Formula  Symmetry  Case  Functional  Volume [A^3/atom]
InGaSSe₂  Cc  -1.5% (010) biaxial strain  PBEsol  24.9